MgLi2GeS4 [I-42m], on the lattice of MgLi2SnS4; DFT (r2SCAN); arithmetic mean of the Voigt and Reuss shear moduli 19.76 GPa; Young's modulus E in the Hill approximation 49.52 GPa; elastic stiffness c11 55.89 GPa; elastic stiffness c12 30.95 GPa; elastic stiffness c13 22.47 GPa
MgHgTe2 [C2/c]; DFT (r2SCAN); lowest zone-centre optic mode frequency (negative when imaginary) 21.05 cm⁻¹
SnCrS2 [R-3m], spins parallel; hybrid DFT (HSE06); total magnetic moment per atom 0.75 μB per atom
VMg2O3 [Immm], +2% uniaxial strain along [010]; PBEsol+U; total magnetic moment per atom 0.00 μB per atom
MnAu4Te4 [I-42m]; PBEsol+SOC; average DOS within approximately ±0.2 eV of the Fermi level 0.451 states/eV per atom; largest atomic spin magnetic moment 3.958 μ_B; largest magnitude of the atomic orbital moment μL 0.017 μ_B
C4H20B4Br2N2O6 [P-1], at 3 GPa; HSE06+D3(BJ); compression modulus 29 GPa
InCu3PbS4 [Ama2]; AM05; electron band mass 0.43 mₑ
Li6Si [R-3m]; SevenNet-l3i5 (machine-learned potential); ΔHf -0.14 eV per atom
Pb5CdO6, 2D sheet; hybrid DFT (HSE06) (remark: doubtful); electron affinity (EA) 1.93 eV
InNi2Nb2 [P4/mbm]; DFT (r2SCAN); average DOS within approximately ±0.2 eV of the Fermi level 0.771 states/eV per atom
RhCu5 [P2/m]; DFT (r2SCAN); average DOS within approximately ±0.2 eV of the Fermi level 0.475 states/eV per atom; spin polarisation near the Fermi level -9.53 %; arithmetic mean of the Voigt and Reuss shear moduli 59.76 GPa; Young's modulus E in the Hill approximation 161.2 GPa; largest atomic spin magnetic moment 0.370 μ_B; ν_VRH 0.349
HfZrTiTe6 [Cm], +1% uniaxial strain along [010]; r²SCAN+D3(BJ); longest Zr bond length in the first coordination shell 2.907 Å; avg. transverse strain εT -0.243 %
HfBe2 [P6/mmm], +1.5% uniaxial strain along [11-20]; DFT (PBEsol); lowest zone-centre optic mode frequency (negative when imaginary) 366.8 cm⁻¹
HCoOCl [P63mc], spins parallel; AM05; atomic volume 12.4 Å^3/atom
wurtzite boron phosphide, +2.25% shear strain between [1-100] and [11-20]; hybrid DFT (HSE06); calculated bandgap energy 1.54 eV; vs expt.: unstrained BP (zinc blende, F-43m): band gap = 2.0 eV
MnSrSb2 [P4/nmm], -0.75% biaxial strain in the (001) plane; DFT (r2SCAN); calculated bandgap energy 0.00 eV
YO3 [Cmcm], on the lattice of LaO3; BLYP; calculated bandgap energy 0.00 eV
PuS [Pm-3m]; vdW-DF2; compression modulus 69 GPa; vs expt.: PuS (Fm-3m): bulk modulus = 119 GPa
Cu4SnGeTe6 [Cm], +0.5% uniaxial strain along [010]; DFT (r2SCAN); atomic volume 27.8 Å^3/atom
Bi2LaLi2K [P-3m1]; PET-OMAD-S (machine-learned potential); atomic volume 30.2 Å^3/atom
Se [Cmme], at 1.5 GPa; HSE06+D3(BJ); calculated bandgap energy 0.71 eV; vs expt.: Se (P3121) at ambient pressure: band gap = 1.8 eV (298 K)
WCaS4 [I41/a]; DFT (r2SCAN); median optical excitation energy 4.088 eV
Nd2MnO4 [I4/mmm], on the lattice of Nd2CuO4; DFT (PBEsol) (remark: doubtful); largest atomic spin magnetic moment 2.792 μ_B
AgNb3 [Pm-3n]; DFT (r2SCAN); compression modulus 174 GPa